Simulation summary

Compound	Symmetry	Functional	Result
Al$_5$O$_6$(AsO$_4$)	Pmn2$_1$	G₀W₀@r²SCAN (with r²SCAN's spin-orbit coupling added)	calculated least direct gap by G0W0 with spin-orbit coupling 7.40 eV
Ca$_4$PbO$_5$	I4/m	HSE06	volume 14.7 Å³/atom